Computed values

Task: estimate the r2SCAN meta-GGA result for a Hg substitutional on Cu in CaCu₂O₄ in No. 53 (on 1 of 8 sublattice sites) (remark: doubtful: two programs disagree under PBEsol).
Answer: substitution energy 2.12 eV